Formula; Case; Theory; Remark; Result
V_O near the a-Al2O3/a-InGaZn4O7 interface; 0.2 Å into the amorphous Al2O3 from interface 1; TASK; "one site in one model; a nearby site is lower; a lower state of another sort isn't counted; a lower structure may be missing; the same calculation in HSE06 missed its lab check"; (+2/0) charge transition level above the VBM of amorphous InGaZn4O7 1.81 eV
hydroxylated beta-Ga2O3 (010) surface with 5.8 terminal and 5.8 bridging OH groups per square nanometre; reaction OH* + EtSH → SEt* + H2O (surface group's replacement), 1.37 nm² cell; transition-state theory on rev-vdW-DF2//r2SCAN+rVV10; "not checked against measurements; the products lie above the transition state"; "log10[k(300 °C)/s⁻¹], starting from the adsorbed state 10.5; log10[k(400 °C)/s⁻¹], starting from the adsorbed state 10.8"
gaseous SnMe3I⁻; doublet, anion of: iodotrimethyltin; ωB97X-D3(BJ); -; widest C–Sn–I angle 159 °
cubic diamond (carbon); Al(C), charge -1, no free-carrier scattering, 1e20 defects/cm³; HSE06 (partly with r2SCAN force constants) + T-matrix and Boltzmann transport; the same calculation in r2SCAN missed its lab check on dopants that give free carriers; "lattice thermal conductivity at 300 K with a boundary scattering length of 20 nm 63.0 W/m-K; lattice thermal conductivity at 300 K with a boundary scattering length of 100 nm 171 W/m-K; lattice thermal conductivity at 300 K with a boundary scattering length of 1000 nm 378 W/m-K"
Si (silicon); Ge(Si); DD-RSH-CAM; -; sole stable charge state 0.00 e
amorphous WO3 with 4.1 × 10¹⁴ OH/cm² (model of W native oxide); inhibitor layer of acetic acid (bound by AcOH + OH* → C2H3O2* + H2O), 1.46 nm² cell; ωB97M-V//r2SCAN+rVV10; "r2SCAN+rVV10 missed its lab check on layers' densities and losses; another form might fill its gaps; one patch of a glass that a learned potential made"; "ΔE_rxn per added molecule, 2.7 → 3.4 nm⁻² 0.25 eV; ΔE_rxn per added molecule, 3.4 → 4.1 nm⁻² 0.33 eV"
amorphous InGaZnO4 of low density (5.24 g/cm³); O atom (neighbours Ga at 1.88 Å (which has 4 O), Zn at 2.01 Å (4 O), Zn at 2.02 Å (4 O), Zn at 2.14 Å (4 O)), defect-free, quenched sample 8; r2SCAN ΔSCF; "not checked against measurements; a learned potential made the glass"; O 1s BE shift vs. mean O BE of the defect-free film 0.29 eV
aqueous species Ru(NCS)(H2O)5²⁺; "octahedral, doublet, ligand bound by 1 N; ligand, in any protonation state: thiocyanate"; B3LYP-D4/C-PCM with 12 explicit outer waters; -; "average distance between Ru and the ligand's coordinating N 1.951 Å; mean ruthenium–oxygen distance for inner-sphere water ligands 2.077 Å; number of solute–H···OH₂ hydrogen bonds to the outer waters 10; number of HOH···solute hydrogen bonds from the outer waters 1"